First-principles data

Crystal, Case, Theory, Remark, Result
"(Sr, Hf) co-substituted perovskite BaTiO₃ (6 Sr on Ba sites and 6 Hf on Ti sites per 8 formula units)", "single SQS cell, no applied stress, Cc space group", r²SCAN+rVV10, not checked against measurements, average length of the bonds to barium 2.855 Å; shortest Ba bond length 2.661 Å; effective CN of Ba atoms 10.7; maximum atomic displacement of Ba relative to its ideal position 0.06 Å; average length of the bonds to strontium 2.748 Å; shortest Sr bond length 2.527 Å
perovskite BaTiO3 with 1 Ce for Ti in 8 formula units, "stress-free, space group R3m", r²SCAN+rVV10, not checked against measurements, average length of the bonds to barium 2.871 Å; shortest Ba bond length 2.752 Å; effective CN of Ba atoms 11.7; maximum atomic displacement of Ba relative to its ideal position 0.19 Å; average length of the bonds to titanium 1.917 Å; shortest Ti bond length 1.837 Å